DFT results

Pt(111) with 3.7 F per nm² on its terrace, etch step *PtF3 + *F → PtF4(g) (the Pt is an adatom, and takes F from the terrace), 1.07 nm² cell by RPBE//r²SCAN+rVV10 (remark: not checked against measurements; its electronic state is in doubt; the open-shell product is less sure) → overall activation barrier including product desorption (maximum energy increase from any state to a subsequent one) 0.63 eV
α-quartz silica, platinum in an interstitial position, total magnetic moment 0 μB for q = 0 and 1 μB for q = -1 by DD-r²SCAN (remark: one charge is never the lowest (negative U); such values missed their lab check) → relaxation energy in charge state 0, from the equilibrium geometry of charge state -1 2.09 eV, relaxation energy in charge state -1, from the equilibrium geometry of charge state 0 2.40 eV
gaseous TiCl(NMe2)2⁻, triplet, anion of: chlorobis(dimethylamido)titanium by B2GP-PLYP-D3(BJ)//ωB97X-D3(BJ) (remark: the singlet is spin-contaminated, so the true gap may differ much; a ground state's spin is unsure) → triplet-to-singlet electronic energy change 0.25 eV
removal of one neutral bromine atom from gaseous ZnHBr⁻ to leave ZnH⁻ by ωB97M-V//ωB97X-D3(BJ) (remark: not checked against measurements) → dissociation energy at 0 K 3.54 eV
Ru(0001) with one hcp-bound O atom per four top-layer Ru atoms (2×2 periodicity), Cl atom (in ClGa; bonded to Ga) of reacted GaCl3 (split into ClGa (on Ru) and 2 × Cl (on Ru)), adsorbate coverage of 0.99 per nm² by r²SCAN+rVV10 (remark: other products may be lower) → bonded Cl–Ga distance 2.11 Å, vertical distance above the highest heavy atom of the adsorbate-free surface 2.9 Å
non-crystalline In–Ga–Zn oxide with [In]:[Ga]:[Zn] = 10:1:1, O atom (bonded to 3 In; 2.51 Å from the defect) (the lower in coupling of 2 such) at an O vacancy holding two H (charge 0; as two H on metals; the missing O was bonded to 3 In; nearest metals In at 1.7 Å, In at 2.3 Å, In at 2.3 Å, In at 3.1 Å and In at 3.6 Å) by HSE06 on r²SCAN geometries (remark: such values missed their lab check; a learned potential made the glass) → nuclear quadrupole coupling constant C_Q of ¹⁷O 4.36 MHz
gas-phase dissociation AlMe2(GeH3) → AlMe2 + GeH3 by ωB97M-V//ωB97X-D3(BJ) (remark: not checked against measurements) → BDE at 0 K 3.02 eV
the gas-phase reaction Pt(MeCp)(CH3)3 → Pt(MeCp)(CH3)2 + CH3 by optB88-vdW//PBE0-D3(BJ) (remark: not checked against measurements) → ΔrH(298 K) 212.7 kJ mol⁻¹
amorphous oxide of Ga and Zn in the atomic ratio 2:1, O atom (neighbours Ga at 1.84 Å (which has 4 O), Ga at 1.84 Å (3 O), Zn at 2.24 Å (6 O); 3.64 Å from the defect) at an O vacancy (charge +1; the missing O was bonded to 2 Ga and 1 Zn; nearest metals Zn at 1.9 Å, Ga at 2.1 Å, Ga at 2.3 Å, Ga at 3.5 Å and Zn at 3.8 Å) by LAK on r²SCAN geometries (remark: a learned potential made the glass; this form is never the stable one in HSE06) → s-orbital spin population in the atom's PAW sphere 0.003 electrons, spin-up minus spin-down p occupancy of the atom's PAW sphere 0.059 electrons
SiCl3CH2CHCH2/δ-Ni2Si(100) (Ni-terminated, axes b < a < c) by detailed balance with unit sticking on r²SCAN+rVV10//rev-vdW-DF2 (remark: the same calculation in rev-vdW-DF2 missed its lab check on binding energies) → desorption rate constant at 200 °C, log10(k/s⁻¹) -1.9, desorption rate constant at 300 °C, log10(k/s⁻¹) 1.7, desorption rate constant at 400 °C, log10(k/s⁻¹) 4.2
cubic strontium titanate, aluminum at the titanium position, chemical potentials referenced to the elemental phases by r²SCAN with HSE06 band edges (remark: not checked against measurements) → defect formation energy E^f for a mid-gap Fermi level 1.91 eV, favoured charge state with the Fermi energy at the middle of the band gap -1 e
a-Ta2O5 (4.7 OH/nm²), bis(cyclopentadienyl)dimethylhafnium adsorbed, 1.27 nm² of surface per supercell by transition-state theory on r²SCAN+rVV10 (remark: not checked against measurements; one patch of a glass that a learned potential made; the slab has a lower form) → kB T² d ln k_des/dT for molecular desorption at 250 °C 1.25 eV, log10 of the pre-exponential for desorption of the adsorbed molecule without reaction, in s⁻¹, at 250 °C 18.7, log10 of the molecular desorption rate constant in s⁻¹ at 150 °C 3.7, log10 of the molecular desorption rate constant in s⁻¹ at 250 °C 6.6, log10 of the molecular desorption rate constant in s⁻¹ at 350 °C 8.5, log10 of the molecular desorption rate constant in s⁻¹ at 450 °C 9.9
a-InGaZnO4, Zn atom (bonded to 4 O; 2.82 Å from the defect) at interstitial H (charge +1; as a hydroxyl; nearest metals Ga at 2.4 Å, Zn at 2.4 Å, Zn at 2.5 Å, Zn at 2.8 Å and Ga at 2.9 Å) by r2SCAN (remark: such values missed their lab check; a learned potential made the glass) → nuclear quadrupole coupling constant C_Q of ⁶⁷Zn 23.9 MHz, electric-field-gradient (EFG) asymmetry η 0.05
single Re atom on unsupported 1H-phase WS2 monolayer with one W atom removed, adsorbed state, relaxed by r²SCAN+rVV10 (remark: this method missed its lab check) → absolute out-of-plane displacement from the sheet mid-plane 0.00 Å
vacuum-separated Hf0.5Zr0.5O2 (-101) slab containing 8 cation layers and constructed from the monoclinic structure (space group P21/c), alternating Hf and Zr planes, 1 O replaced by NH per 35 Å² cell on each surface by PBEsol on r²SCAN+rVV10 geometries (remark: not checked against measurements; sensitive to the arrangement of H) → magnitude of the vacuum-level step across the film 0.01 eV
MgCl2(10-14), reaction Mg* + Cl* + Hhfac(g) → Mg(hfac)* + HCl(g) at a top Mg atom (originally bonded to 5 Cl), 1.56 nm² cell by HSE06-D3(BJ)//r²SCAN+rVV10 (remark: not checked against measurements) → ΔE of ligand uptake 0.16 eV